First-principles data

TaCo₂Al₅ (I4/mmm) by RPA@r2SCAN => heat of formation -0.41 eV atom⁻¹
PbSn₄HgSe₆ (P2/m), ε_biax = +3% in the (010) plane by DFT (r2SCAN) => a-axis lattice constant 7.578 Å, b 4.138 Å, c lattice constant 10.69 Å, crystal density 6.720 g/cm3, avg. NN distance rNN 2.939 Å, minimum first-shell distance around Pb 3.049 Å
Hg₇S₂Te₅ (R3m) by DFT (r2SCAN) => theoretical energy band gap 0.00 eV
Ta₃Nb (Cmcm), +2.25% shear deformation between [001] and [100] by PET-MAD-S 1.6 (machine-learned potential) => E(ε) − E(0) 1.026 meV per atom, shear component of the stress tensor 0.829 GPa
Ga₅AlAs₂Sb₄ (C2), using the Ga₅AlP₂Sb₄ cell parameters by hybrid DFT (HSE06) => theoretical minimum vertical band gap 1.244 eV
HgSnBi2 (P4/mmm) by DFT (LDA) (remark: doubtful) => DOS within ~0.2 eV of EF 0.510 states/eV per atom, average Fermi velocity 8.275 10⁵ m/s
ScZrBi (P4/nmm) by DFT (PBEsol) (remark: without LO-TO splitting) => highest optical phonon frequency at Γ 236 cm-1
Mn3CoNi4 (I4/mmm) by DFT (PBEsol) => crystal density 9.029 g/cm3, avg. NN distance rNN 2.429 Å, a-axis lattice constant 3.435 Å, c lattice constant 14.30 Å, average distance from the Co site to its 12 nearest neighbors 2.478 Å